BN (P-6m2, #187) by LDA (remark: doubtful) → hole mass (harmonic mean over directions) 0.891 m_e
ScAlZnO4 (R3m, #160) by PBE (remark: doubtful) → hole mass (harmonic mean over directions) 1.944 m_e